gaseous PtOCl (name: chlorooxoplatinum) was studied in binary-encounter-Bethe (BEB) theory on G0W0 levels//ωB97X-D3(BJ) (remark: not checked against measurements; a ground state's spin is unsure; spin-contaminated), where its electron-impact ionization rate constant (Maxwellian EEDF, T$_e$ = 2 eV) equals 2e-16 m³/s, its electron-impact ionization rate constant (Maxwellian EEDF, T$_e$ = 3 eV) equals 1.8e-15 m³/s, its electron-impact ionization rate constant (Maxwellian EEDF, T$_e$ = 5 eV) equals 1.3e-14 m³/s and its electron-impact ionization rate constant (Maxwellian EEDF, T$_e$ = 10 eV) equals 7e-14 m³/s.
gaseous BI (name: boron monoiodide) was studied in binary-encounter-Bethe (BEB) theory on G0W0 levels//ωB97X-D3(BJ) (remark: not checked against measurements), where its electron-impact ionization rate constant (Maxwellian EEDF, T$_e$ = 2 eV) equals 3.5e-16 m³/s, its electron-impact ionization rate constant (Maxwellian EEDF, T$_e$ = 3 eV) equals 2.6e-15 m³/s, its electron-impact ionization rate constant (Maxwellian EEDF, T$_e$ = 5 eV) equals 1.5e-14 m³/s and its electron-impact ionization rate constant (Maxwellian EEDF, T$_e$ = 10 eV) equals 6.6e-14 m³/s.